First-principles data

Calculations on a Cl-on-C substitution paired with a Ga-on-Si substitution in 4H-SiC [P6$_{3}$mc] (4H, q = -2, C site (4 × Si at 1.88–1.90 Å) + Si site (4 × C at 1.88–1.89 Å)) with DFT (r2SCAN) (remark: such values missed their lab check) yield an initial-state C 1s core-level shift ΔE$_{B}$ with respect to the perfect crystal for the atom at 5.7 Å from the defect centre of -0.73 eV.